Relaxed structures from a DFT study of an N vacancy near the interface of Si3N4 on GaN(1-100)

They can include metastable forms and reference structures, such as a clean host or a free molecule. Learned potentials proposed many of the starting structures, and made any amorphous part.

A periodic cell (Ga80H18N149Si50, net moment 1 μB), relaxed in r2SCAN:
297
Lattice="12.7344 0 0 0 10.3688 0 -0.7444 -0.0573 24.4299" pbc="T T T"
H 7.696 9.917 0.004
Ga 4.674 2.431 0.461
Ga 10.93 2.446 0.527
Ga 7.771 2.599 0.464
N 4.541 4.475 0.538
N 1.415 9.615 0.62
Ga 1.456 2.535 0.665
N 1.27 4.582 0.69
N 7.662 4.612 0.725
N 10.832 9.694 0.693
N 10.809 4.463 0.756
Ga 1.26 7.695 0.909
Ga 10.82 7.731 0.934
Ga 4.541 7.757 0.936
N 4.728 9.697 0.864
Ga 7.698 7.719 0.972
N 7.755 9.659 0.989
N 9.329 1.953 1.546
Ga 12.529 10.34 1.52
N 3.088 1.936 1.609
N 12.532 1.925 1.556
N 6.239 2.006 1.6
Ga 2.929 5.145 1.565
Ga 3.023 10.348 1.643
Ga 9.345 0.015 1.74
Ga 6.067 5.132 1.728
Ga 9.258 5.139 1.75
Ga 12.423 5.148 1.693
Ga 6.21 0.068 1.808
N 2.897 7.097 1.753
N 6.088 7.068 1.846
N 12.4 7.106 1.848
N 9.269 7.079 1.881
Ga 12.51 2.546 3.434
Ga 9.328 2.556 3.448
N 2.918 4.514 3.411
N 12.519 9.722 3.422
Ga 3.014 2.57 3.456
Ga 6.164 2.591 3.482
N 12.459 4.495 3.508
N 2.976 9.72 3.481
N 6.049 4.53 3.58
N 9.274 4.495 3.555
Ga 2.92 7.756 3.566
Ga 6.117 7.76 3.624
Ga 12.462 7.764 3.619
N 6.156 9.727 3.598
N 9.349 9.713 3.556
Ga 9.299 7.751 3.652
N 1.389 1.936 4.365
N 7.754 1.928 4.418
N 10.928 1.926 4.393
Ga 1.339 5.146 4.39
Ga 10.956 10.347 4.425
Ga 1.367 10.357 4.379
Ga 4.549 0.004 4.463
N 4.585 1.972 4.458
Ga 10.885 5.14 4.463
Ga 4.4 5.186 4.513
Ga 7.682 5.151 4.474
N 1.338 7.107 4.477
N 4.509 7.143 4.488
N 7.698 7.098 4.526
N 10.889 7.095 4.534
Ga 7.758 10.347 4.479
Ga 1.398 2.56 6.227
N 1.35 4.505 6.232
N 1.386 9.714 6.227
Ga 7.777 2.545 6.277
Ga 10.947 2.548 6.259
Ga 4.666 2.639 6.325
N 7.737 4.49 6.296
N 10.907 4.497 6.296
Ga 7.708 7.708 6.346
Ga 10.902 7.734 6.344
Ga 1.358 7.754 6.296
Ga 4.538 7.757 6.315
N 4.559 9.709 6.278
N 7.761 9.667 6.287
N 10.959 9.691 6.262
Ga 2.997 5.176 7.054
Ga 2.969 -0.006 7.17
N -0.181 1.914 7.184
N 6.22 1.887 7.247
N 9.368 1.903 7.2
N 3.012 1.965 7.165
Ga 6.113 5.032 7.226
Ga -0.22 5.135 7.192
Ga 9.316 5.131 7.235
N 6.1 7.029 7.231
N 2.946 7.127 7.212
N 9.304 7.08 7.249
N 12.509 7.091 7.215
Ga -0.188 10.331 7.188
Ga 6.169 10.321 7.176
Ga 9.36 10.318 7.175
Ga -0.177 2.531 9.043
Ga 3.004 2.595 9.013
N -0.198 4.482 9.024
N 3.018 4.545 8.958
Ga -0.235 7.722 9.039
Ga 2.959 7.753 9.037
N -0.171 9.677 9.023
N 2.97 9.714 8.999
N 6.162 9.682 8.98
N 9.358 9.665 8.986
Ga 9.36 2.535 9.054
Ga 6.189 2.566 9.09
N 6.168 4.507 9.093
N 9.307 4.483 9.069
Ga 6.134 7.725 9.065
Ga 9.292 7.714 9.078
Ga 4.578 0.019 9.864
Ga 1.408 5.131 9.917
Ga 10.927 5.085 9.947
N 10.901 7.038 9.935
N 1.362 7.088 9.934
Ga 7.767 10.327 9.875
Ga 10.947 10.281 9.91
N 1.44 1.912 9.976
N 7.785 1.921 10.013
N 10.967 1.866 9.968
N 4.564 1.98 10.004
Ga 4.58 5.164 9.996
N 4.533 7.114 9.978
N 7.702 7.09 10.036
Ga 1.41 10.324 9.985
Ga 7.731 5.142 10.054
N 7.771 9.672 11.644
N 4.625 9.771 11.638
N 10.915 4.392 11.75
Ga 1.307 7.729 11.739
N 10.96 9.577 11.69
Ga 10.989 2.45 11.824
Ga 1.475 2.521 11.822
N 1.429 4.467 11.752
Ga 10.842 7.636 11.757
Ga 4.497 7.813 11.776
N 1.443 9.689 11.846
Ga 7.816 2.586 11.869
Ga 4.576 2.666 11.867
N 7.674 4.538 11.913
N 4.615 4.612 11.868
Ga 7.658 7.751 11.893
Ga 6.236 0.042 12.54
N 6.183 1.964 12.648
N -0.289 6.953 12.622
Ga 9.372 10.137 12.624
N -0.079 1.849 12.744
Ga -0.214 4.955 12.69
N 2.863 7.1 12.7
Ga -0.215 10.242 12.75
N 9.399 1.727 12.793
Ga 9.349 4.955 12.789
Ga 2.954 5.165 12.752
N 9.28 6.938 12.764
Ga 3.148 10.332 12.759
N 6.008 7.364 12.932
N 3.045 1.925 12.973
Ga 6.13 5.294 13.04
H 6.169 2.138 13.655
N 3.848 9.17 14.141
H 11.974 9.901 14.138
Si 2.677 7.984 14.224
N 8.974 9.2 14.215
N -0.299 4.045 14.338
Si -0.286 7.412 14.289
N 9.309 3.88 14.371
N 3.174 4.348 14.407
Si 9.288 7.542 14.441
Si 5.46 8.557 14.357
N 6.378 9.972 14.369
Si 9.594 2.19 14.512
Si -0.092 2.383 14.452
Si 2.921 2.661 14.644
N 1.062 8.451 14.604
N 6.026 5 14.991
N 10.894 7.507 14.953
N 11.182 1.782 15.128
Si 7.882 10.044 15.187
N 1.41 2.148 15.391
N 0.301 6.283 15.413
Si 4.481 4.426 15.521
N 8.432 6.326 15.493
H 11.19 0.866 15.561
N 8.589 1.233 15.629
N 2.882 7.154 15.688
N 4.279 2.655 15.804
Si -0.352 4.823 15.843
N 5.578 7.577 15.753
Si 9.186 4.685 15.853
H 10.951 7.297 15.943
Si 6.769 6.313 16.035
Si 1.279 7.447 16.089
H 7.329 3.522 16.441
N 10.784 4.853 16.51
N 7.687 9.052 16.55
Si 4.197 7.118 16.691
H 6.71 8.817 16.693
N 2.23 0.112 16.892
N 8.25 3.567 16.879
N 4.265 5.373 16.984
Si 1.619 1.76 17.137
H 1.591 4.868 17.112
N 0.65 4.505 17.23
Si 8.648 1.892 17.298
Si 4.426 2.242 17.47
N 0.791 8.024 17.562
H 9.905 9.773 17.579
Si 1.037 9.724 17.846
N 6.611 6.261 17.9
N 12.043 9.954 17.936
N 4.785 0.6 18.027
Si 8.531 9.472 17.952
N 2.85 2.522 18.14
Si 10.862 5.348 18.119
N 3.844 8.101 18.08
Si 3.43 9.845 18.099
N 5.623 3.292 18.238
N 7.739 0.673 18.31
N 0.234 2.008 18.267
N 10.099 2.125 18.278
Si 5.371 5.093 18.251
N 10.901 7.043 18.297
Si 12.079 8.218 18.464
Si 11.499 1.054 18.704
Si 0.37 3.709 18.723
H 2.32 6.209 18.862
Si 6.209 0.279 19.032
N 9.331 5.139 18.97
N 8.459 8.084 18.968
N 11.576 4.232 19.241
N 2.084 9.851 19.234
Si 6.858 7.512 19.281
Si 9.96 3.529 19.412
Si 9.536 6.846 19.389
Si 3.414 7.004 19.414
N 6.04 9.009 19.415
N 4.751 5.851 19.707
Si 5.796 2.777 19.908
Si 2.758 2.889 19.861
N 1.569 4.175 19.913
H 7.506 4.361 19.898
N -0.152 8.368 20.075
H 5.323 8.935 20.132
N 11.035 0.456 20.358
N 6.015 1.18 20.513
N 4.312 3.269 20.506
Si 1.478 8.935 20.517
N 6.955 3.848 20.591
N 2.819 7.841 20.816
N 9.447 2.842 20.936
N 2.108 1.818 21.005
H 12.065 3.362 20.962
N 9.972 6.889 21.009
N 6.875 7.219 21.008
Si 4.769 4.803 21.118
H 10.682 6.181 21.219
Si 11.864 9.506 21.166
H 7.03 6.263 21.294
H 2.763 1.144 21.377
N -0.642 2.532 21.542
Si 1.737 4.987 21.463
Si 10.612 1.71 21.553
N 0.685 9.786 21.807
Si 8.017 3.241 21.884
N 3.338 5.214 21.882
Si 0.948 2.325 22.152
Si 5.88 1.016 22.302
N 1.144 6.398 22.352
Si 9.773 7.83 22.387
Si 6.924 8.267 22.445
H 11.539 3.899 22.476
Si 2.608 7.459 22.506
N 10.97 9.06 22.534
N 8.502 9.035 22.641
N 1.195 3.926 22.658
N 5.564 4.847 22.696
N 5.729 9.59 22.672
N 7.111 2.109 22.913
N 8.425 4.609 22.871
N 11.427 4.847 22.858
N 2.677 9.19 23.113
N 10.132 1.324 23.194
N 4.424 1.264 23.313
Si 0.307 5.203 23.421
Si 4.058 5.295 23.438
Si 9.822 10.024 23.386
Si 1.202 10.085 23.385
Si 6.969 5.336 23.541
Si 4.175 9.929 23.538
N 1.011 1.395 23.566
Si 9.932 5.162 23.585
N 9.879 6.825 23.736
N 3.728 6.928 23.686
N 6.877 7.035 23.656
H 0.001 6.816 24.087

A periodic cell (Ga80H18N149Si50, charge +2, net moment 1 μB), relaxed in r2SCAN:
297
Lattice="12.7344 0 0 0 10.3688 0 -0.7444 -0.0573 24.4299" pbc="T T T"
H 7.709 9.904 0.004
Ga 4.681 2.416 0.448
Ga 10.941 2.438 0.523
Ga 7.787 2.585 0.45
N 4.553 4.461 0.536
N 1.425 9.604 0.621
Ga 1.463 2.524 0.659
N 1.292 4.568 0.703
N 7.686 4.599 0.713
N 10.843 9.687 0.697
N 10.825 4.454 0.759
Ga 1.274 7.685 0.91
Ga 4.551 7.748 0.934
Ga 10.834 7.723 0.933
N 4.733 9.685 0.863
Ga 7.713 7.709 0.971
N 7.767 9.647 0.99
N 9.338 1.945 1.545
Ga 12.538 10.332 1.515
N 3.094 1.924 1.607
N 12.542 1.916 1.558
N 6.25 1.987 1.586
Ga 2.95 5.134 1.564
Ga 3.028 10.333 1.635
Ga 9.356 0.008 1.736
Ga 6.096 5.122 1.683
Ga 9.277 5.132 1.742
Ga 12.44 5.139 1.693
Ga 6.218 0.05 1.795
N 2.911 7.08 1.762
N 6.097 7.055 1.849
N 9.281 7.069 1.884
N 12.414 7.095 1.852
Ga 12.517 2.535 3.428
Ga 3.011 2.551 3.439
Ga 6.189 2.564 3.448
Ga 9.341 2.55 3.437
N 12.526 9.715 3.425
N 2.966 4.506 3.455
N 6.118 4.504 3.534
N 12.49 4.486 3.519
N 2.98 9.695 3.481
N 9.3 4.49 3.557
Ga 2.927 7.732 3.567
Ga 6.132 7.749 3.62
Ga 9.315 7.75 3.645
Ga 12.473 7.759 3.616
N 6.161 9.711 3.597
N 9.354 9.71 3.558
N 1.398 1.926 4.37
N 4.59 1.948 4.42
N 7.76 1.928 4.414
N 10.935 1.922 4.394
Ga 1.361 5.143 4.397
Ga 4.523 5.157 4.395
Ga 1.372 10.342 4.377
Ga 4.549 10.346 4.44
Ga 10.963 10.344 4.42
Ga 10.908 5.14 4.457
Ga 7.719 5.158 4.457
N 1.349 7.095 4.485
N 4.52 7.088 4.511
N 7.71 7.102 4.531
N 10.901 7.092 4.537
Ga 7.765 10.349 4.468
Ga 1.379 2.553 6.223
N 1.379 9.698 6.232
Ga 10.935 2.548 6.251
Ga 4.571 2.552 6.257
Ga 7.757 2.559 6.259
N 1.401 4.507 6.252
N 7.704 4.508 6.291
N 10.913 4.499 6.297
Ga 1.359 7.738 6.297
Ga 7.726 7.748 6.335
Ga 10.909 7.737 6.339
Ga 4.538 7.762 6.317
N 4.545 9.711 6.272
N 7.749 9.702 6.29
N 10.954 9.694 6.265
Ga 6.149 -0.017 7.161
N -0.194 1.915 7.186
N 9.343 1.92 7.194
N 2.981 1.951 7.181
N 6.15 1.958 7.207
Ga -0.214 5.135 7.195
Ga 2.967 5.15 7.199
Ga 9.318 5.139 7.224
Ga 6.163 5.164 7.244
N -0.221 7.086 7.221
N 2.96 7.091 7.217
N 6.117 7.099 7.24
N 9.304 7.088 7.244
Ga -0.194 10.329 7.186
Ga 2.949 10.345 7.172
Ga 9.359 10.334 7.169
Ga -0.189 2.532 9.043
Ga 9.348 2.545 9.047
Ga 2.985 2.577 9.037
N -0.206 4.483 9.028
N 2.998 4.527 9.035
Ga -0.241 7.724 9.04
Ga 2.951 7.751 9.044
N -0.179 9.678 9.027
N 2.961 9.708 9.003
N 6.153 9.72 8.973
N 9.35 9.674 8.982
Ga 6.162 2.58 9.074
N 6.136 4.524 9.056
N 9.292 4.492 9.061
Ga 9.29 7.722 9.068
Ga 6.128 7.765 9.075
Ga 4.564 0.026 9.865
Ga 10.914 5.089 9.943
N 10.89 7.042 9.935
N 1.353 7.09 9.943
Ga 7.765 10.341 9.861
Ga 10.94 10.288 9.905
N 1.422 1.908 9.987
N 7.761 1.934 9.998
N 10.95 1.872 9.968
N 4.556 1.984 10.01
Ga 1.376 5.133 9.954
Ga 7.718 5.144 10.038
Ga 4.575 5.172 10.02
N 4.533 7.12 9.977
N 7.693 7.094 10.027
Ga 1.398 10.323 9.989
N 7.766 9.665 11.636
N 4.616 9.768 11.637
N 10.905 4.401 11.75
Ga 10.83 7.644 11.748
Ga 1.296 7.738 11.746
N 10.949 9.584 11.694
Ga 1.464 2.529 11.831
Ga 10.985 2.46 11.82
N 1.412 4.476 11.775
Ga 4.478 7.811 11.774
Ga 7.798 2.586 11.859
Ga 4.561 2.664 11.877
N 7.655 4.536 11.896
N 4.609 4.611 11.879
Ga 7.642 7.736 11.871
N 1.437 9.693 11.851
Ga 6.226 0.041 12.51
N -0.317 6.976 12.637
Ga 9.364 10.159 12.589
N -0.092 1.868 12.748
N 6.173 1.954 12.656
Ga -0.23 4.972 12.706
N 2.853 7.108 12.706
Ga -0.215 10.268 12.744
N 9.386 1.729 12.793
Ga 9.332 4.932 12.778
Ga 2.943 5.169 12.767
N 9.271 6.924 12.772
Ga 3.141 10.331 12.766
N 6.002 7.349 12.923
N 3.036 1.921 12.974
Ga 6.119 5.274 13.044
H 6.165 2.14 13.662
N 3.873 9.16 14.149
H 11.985 9.932 14.135
Si 2.676 7.989 14.235
N 8.901 9.176 14.198
N -0.294 4.068 14.349
Si -0.308 7.5 14.28
Si 5.466 8.491 14.335
N 6.446 9.891 14.321
N 9.288 3.874 14.369
N 3.169 4.342 14.411
Si 9.244 7.478 14.441
Si 9.594 2.19 14.514
Si -0.092 2.402 14.462
Si 2.914 2.656 14.649
N 1.067 8.478 14.611
N 10.85 7.752 14.94
N 6.025 4.979 14.987
N 11.178 1.795 15.126
Si 7.872 10.068 15.252
N 1.403 2.15 15.391
N 0.175 6.357 15.426
Si 4.477 4.409 15.523
N 8.418 6.312 15.493
H 11.199 0.908 15.615
N 8.608 1.218 15.646
N 2.848 7.119 15.681
N 4.28 2.639 15.796
Si -0.381 4.848 15.848
N 5.57 7.555 15.751
Si 9.173 4.661 15.864
Si 6.749 6.281 16.048
H 10.909 7.789 15.957
Si 1.25 7.453 16.094
H 7.308 3.501 16.467
N 10.76 4.855 16.508
N 7.688 9.056 16.579
Si 4.173 7.101 16.689
H 6.727 8.74 16.689
N 2.225 0.108 16.887
N 8.239 3.547 16.882
N 4.262 5.361 16.979
Si 1.618 1.756 17.141
H 1.592 4.872 17.088
N 0.64 4.537 17.217
Si 8.652 1.887 17.338
Si 4.425 2.234 17.469
N 0.788 8.025 17.571
H 9.896 9.77 17.61
N 6.613 6.242 17.888
Si 1.036 9.726 17.852
N 12.04 9.956 17.936
N 4.786 0.591 18.017
Si 8.525 9.469 17.995
N 2.85 2.523 18.132
Si 10.849 5.362 18.117
N 3.835 8.094 18.065
Si 3.428 9.84 18.093
N 5.625 3.282 18.232
N 7.734 0.672 18.327
N 0.233 2.019 18.258
N 10.105 2.127 18.286
Si 5.369 5.081 18.25
N 10.885 7.058 18.291
Si 12.077 8.217 18.48
Si 11.507 1.056 18.715
Si 0.371 3.724 18.713
H 2.333 6.196 18.86
Si 6.194 0.269 19.042
N 9.324 5.141 18.971
N 8.441 8.071 18.98
N 11.578 4.247 19.229
N 2.088 9.851 19.233
Si 6.838 7.496 19.295
Si 9.971 3.538 19.423
Si 9.53 6.846 19.4
Si 3.417 7.003 19.412
N 6.023 8.997 19.421
N 4.771 5.863 19.701
Si 5.796 2.773 19.909
Si 2.759 2.892 19.857
N 1.57 4.176 19.907
H 7.513 4.351 19.892
N -0.146 8.364 20.083
H 5.321 8.93 20.155
N 11.042 0.453 20.362
N 6.002 1.174 20.513
N 4.314 3.281 20.495
Si 1.486 8.935 20.52
N 6.963 3.839 20.586
N 2.826 7.841 20.812
N 9.46 2.842 20.939
N 2.119 1.815 20.998
H 12.08 3.366 20.967
N 9.983 6.887 21.013
N 6.88 7.209 21.018
Si 4.781 4.808 21.113
H 10.704 6.188 21.215
Si 11.871 9.504 21.173
H 7.06 6.256 21.301
H 2.781 1.146 21.369
N -0.628 2.53 21.538
Si 1.744 4.985 21.458
Si 10.625 1.71 21.557
N 0.694 9.789 21.805
Si 8.027 3.234 21.882
N 3.346 5.229 21.871
Si 0.963 2.318 22.15
Si 5.885 1.007 22.303
N 1.148 6.393 22.35
Si 9.784 7.825 22.394
H 11.557 3.886 22.488
Si 2.618 7.444 22.501
Si 6.934 8.261 22.451
N 10.981 9.056 22.541
N 8.511 9.028 22.648
N 1.217 3.919 22.659
N 5.572 4.839 22.693
N 5.736 9.582 22.672
N 7.119 2.099 22.908
N 8.44 4.603 22.866
N 11.446 4.834 22.869
N 2.683 9.176 23.112
N 10.143 1.321 23.197
N 4.428 1.252 23.31
Si 0.326 5.194 23.423
Si 4.064 5.286 23.431
Si 9.831 10.02 23.387
Si 1.212 10.076 23.383
Si 6.983 5.329 23.532
Si 4.179 9.917 23.533
N 1.024 1.387 23.564
Si 9.947 5.154 23.584
N 9.891 6.816 23.738
N 3.732 6.916 23.691
N 6.886 7.026 23.66
H 0.02 6.801 24.092

A periodic cell (Ga80H18N149Si50, charge +3), relaxed in r2SCAN:
297
Lattice="12.7344 0 0 0 10.3688 0 -0.7444 -0.0573 24.4299" pbc="T T T"
H 7.713 9.91 0.002
Ga 4.686 2.413 0.465
Ga 10.94 2.443 0.539
Ga 7.788 2.586 0.462
N 4.552 4.46 0.545
N 1.421 9.602 0.613
Ga 1.462 2.519 0.679
N 1.297 4.565 0.693
N 7.685 4.602 0.715
N 10.842 9.689 0.695
N 10.828 4.458 0.754
Ga 1.27 7.687 0.92
Ga 4.559 7.742 0.926
Ga 10.829 7.727 0.94
N 4.738 9.683 0.857
Ga 7.712 7.712 0.975
N 7.769 9.648 0.987
N 9.339 1.947 1.547
Ga 12.534 10.331 1.526
N 3.095 1.921 1.609
N 12.542 1.916 1.56
N 6.252 1.984 1.587
Ga 2.951 5.131 1.582
Ga 3.034 10.329 1.645
Ga 9.355 0.01 1.743
Ga 6.099 5.121 1.701
Ga 12.44 5.137 1.701
N 2.913 7.08 1.745
Ga 6.222 0.047 1.803
Ga 9.277 5.133 1.751
N 6.097 7.055 1.844
N 12.415 7.096 1.846
N 9.279 7.07 1.883
Ga 12.517 2.534 3.44
Ga 3.011 2.55 3.448
Ga 9.341 2.551 3.448
N 12.526 9.713 3.422
Ga 6.19 2.563 3.458
N 2.967 4.505 3.457
N 6.117 4.502 3.54
N 12.491 4.486 3.517
N 2.98 9.689 3.478
N 9.301 4.49 3.557
Ga 2.931 7.727 3.568
Ga 6.13 7.745 3.625
Ga 12.473 7.758 3.62
N 6.161 9.707 3.595
N 9.354 9.71 3.558
Ga 9.313 7.751 3.651
N 1.398 1.924 4.37
N 4.59 1.943 4.418
N 7.76 1.927 4.415
N 10.935 1.922 4.395
Ga 1.361 5.142 4.403
Ga 4.523 5.145 4.431
Ga 1.372 10.34 4.381
Ga 4.55 10.343 4.444
Ga 10.962 10.343 4.426
Ga 10.908 5.14 4.463
Ga 7.72 5.158 4.464
N 1.351 7.094 4.479
N 4.519 7.084 4.509
N 7.71 7.102 4.53
N 10.902 7.093 4.533
Ga 7.765 10.348 4.474
Ga 1.378 2.552 6.229
N 1.379 9.698 6.23
Ga 4.571 2.545 6.258
Ga 10.935 2.548 6.258
Ga 7.757 2.559 6.265
N 1.398 4.506 6.251
N 7.706 4.509 6.292
N 10.913 4.499 6.296
Ga 1.359 7.739 6.297
Ga 10.908 7.737 6.343
Ga 4.538 7.762 6.319
Ga 7.726 7.751 6.338
N 4.544 9.711 6.272
N 7.748 9.703 6.29
N 10.952 9.694 6.265
Ga 6.148 -0.015 7.165
N -0.195 1.915 7.185
N 9.343 1.921 7.194
N 2.98 1.952 7.179
N 6.149 1.961 7.206
Ga -0.217 5.136 7.199
Ga 9.32 5.142 7.229
Ga 2.957 5.155 7.203
N -0.221 7.087 7.217
N 2.959 7.094 7.215
N 6.117 7.103 7.241
N 9.303 7.09 7.244
Ga -0.195 10.329 7.189
Ga 2.948 10.345 7.175
Ga 9.357 10.335 7.174
Ga 6.175 5.172 7.252
Ga -0.191 2.532 9.045
Ga 9.347 2.548 9.049
Ga 2.984 2.579 9.038
N -0.207 4.483 9.028
N 2.999 4.529 9.032
Ga -0.243 7.725 9.04
Ga 2.951 7.755 9.046
N -0.181 9.679 9.025
N 2.959 9.71 9.003
N 6.151 9.724 8.975
N 9.346 9.677 8.983
Ga 6.161 2.584 9.076
N 6.135 4.528 9.056
N 9.29 4.496 9.062
Ga 9.288 7.726 9.073
Ga 6.128 7.771 9.081
Ga 4.562 0.03 9.869
Ga 7.762 -0.022 9.869
Ga 10.912 5.093 9.944
N 10.89 7.044 9.934
N 1.353 7.09 9.941
Ga 10.937 10.289 9.905
N 1.421 1.909 9.985
N 7.759 1.94 9.997
N 10.949 1.874 9.965
N 4.555 1.988 10.009
Ga 1.375 5.135 9.954
Ga 4.574 5.178 10.021
Ga 7.717 5.153 10.042
N 4.532 7.125 9.979
N 7.691 7.101 10.033
Ga 1.395 10.323 9.99
N 7.76 9.677 11.643
N 4.612 9.773 11.641
N 10.902 4.403 11.749
Ga 10.83 7.648 11.75
Ga 1.295 7.739 11.743
N 10.945 9.587 11.69
Ga 1.461 2.527 11.827
Ga 10.98 2.461 11.817
N 1.411 4.474 11.775
Ga 4.479 7.818 11.777
Ga 7.797 2.592 11.858
Ga 4.563 2.67 11.873
N 7.655 4.545 11.9
N 4.607 4.617 11.881
Ga 7.643 7.751 11.883
N 1.433 9.693 11.852
Ga 6.22 0.051 12.523
N -0.311 6.974 12.635
Ga 9.363 10.157 12.604
N -0.095 1.859 12.745
N 6.172 1.965 12.653
Ga -0.233 4.972 12.698
N 2.85 7.109 12.708
Ga -0.225 10.258 12.741
N 9.385 1.736 12.79
Ga 9.332 4.951 12.776
Ga 2.941 5.172 12.764
N 9.27 6.939 12.772
Ga 3.135 10.335 12.764
N 5.998 7.362 12.934
N 3.035 1.926 12.972
Ga 6.119 5.288 13.04
H 6.162 2.149 13.659
H 11.971 9.909 14.131
Si 2.669 7.99 14.232
N 3.855 9.168 14.153
N 8.923 9.194 14.205
N -0.302 4.057 14.341
Si -0.304 7.474 14.285
Si 5.455 8.519 14.343
N 6.399 9.934 14.346
N 9.291 3.887 14.37
N 3.166 4.348 14.415
Si 9.261 7.518 14.44
Si 9.592 2.2 14.504
Si -0.099 2.392 14.45
Si 2.916 2.66 14.637
N 1.061 8.473 14.623
N 6.023 4.99 14.993
N 10.869 7.643 14.966
N 11.173 1.794 15.129
Si 7.865 10.064 15.212
N 1.404 2.146 15.385
N 0.226 6.327 15.418
Si 4.476 4.416 15.521
N 8.42 6.331 15.503
H 11.185 0.876 15.558
N 8.596 1.231 15.636
N 2.859 7.13 15.687
N 4.284 2.644 15.792
Si -0.375 4.838 15.835
N 5.573 7.57 15.76
Si 9.178 4.688 15.853
Si 6.752 6.293 16.038
H 10.928 7.566 15.978
Si 1.259 7.45 16.094
H 7.316 3.509 16.445
N 10.768 4.855 16.509
N 7.676 9.077 16.571
Si 4.182 7.104 16.688
H 6.717 8.753 16.678
N 2.23 0.103 16.892
N 8.24 3.556 16.876
N 4.26 5.363 16.989
Si 1.62 1.752 17.118
H 1.591 4.866 17.082
N 0.642 4.525 17.211
Si 8.651 1.885 17.312
Si 4.431 2.232 17.455
N 0.793 8.016 17.578
H 9.907 9.769 17.595
Si 1.04 9.717 17.85
N 6.608 6.251 17.904
N 4.79 0.594 18.019
Si 8.534 9.469 17.972
N 12.046 9.947 17.95
N 2.851 2.518 18.118
Si 10.856 5.354 18.114
N 3.843 8.093 18.077
Si 3.435 9.84 18.093
N 5.627 3.285 18.235
N 7.741 0.673 18.318
N 0.236 2.012 18.255
N 10.098 2.118 18.287
Si 5.366 5.088 18.256
N 10.896 7.047 18.303
Si 12.083 8.21 18.482
Si 11.509 1.056 18.699
Si 0.365 3.716 18.692
H 2.326 6.202 18.871
Si 6.202 0.268 19.032
N 9.324 5.134 18.967
N 8.451 8.076 18.969
N 11.576 4.233 19.233
N 2.094 9.848 19.237
Si 6.849 7.5 19.28
Si 9.963 3.532 19.417
Si 9.532 6.844 19.395
Si 3.425 7.003 19.415
N 6.027 8.997 19.41
N 4.754 5.848 19.723
Si 2.763 2.89 19.825
Si 5.811 2.76 19.9
N 1.57 4.175 19.887
H 7.496 4.371 19.907
N -0.145 8.358 20.093
H 5.343 8.932 20.162
N 11.063 0.474 20.37
N 6.023 1.169 20.511
N 4.314 3.259 20.476
Si 1.487 8.934 20.518
N 6.95 3.845 20.595
N 2.825 7.826 20.822
N 9.458 2.846 20.942
H -0.626 3.318 20.902
N 2.146 1.823 21.003
N 9.974 6.884 21.012
N 6.884 7.218 21.008
Si 4.791 4.78 21.119
H 10.69 6.182 21.22
Si 11.876 9.503 21.178
H 7.009 6.26 21.3
H 2.84 1.198 21.399
Si 1.728 4.985 21.429
N -0.609 2.506 21.512
Si 10.609 1.713 21.568
N 0.7 9.799 21.807
Si 8.022 3.238 21.888
N 3.328 5.093 21.902
Si 0.972 2.298 22.148
Si 5.893 1.009 22.303
H 11.54 3.941 22.431
N 1.196 6.384 22.368
Si 9.775 7.827 22.39
Si 6.935 8.269 22.445
Si 2.621 7.497 22.52
N 10.979 9.054 22.536
N 1.135 3.925 22.609
N 8.511 9.037 22.639
N 5.57 4.847 22.698
N 5.736 9.586 22.669
N 11.432 4.865 22.848
N 7.12 2.103 22.911
N 8.436 4.608 22.864
N 2.687 9.194 23.113
N 10.15 1.324 23.2
N 4.427 1.262 23.302
Si 0.305 5.215 23.442
Si 4.061 5.267 23.448
Si 9.832 10.022 23.392
Si 1.211 10.085 23.394
Si 6.985 5.33 23.54
Si 4.191 9.93 23.538
N 1.037 1.397 23.569
Si 9.935 5.161 23.588
N 9.877 6.824 23.74
N 3.733 6.907 23.666
N 6.885 7.031 23.654
H -0.014 6.774 24.097
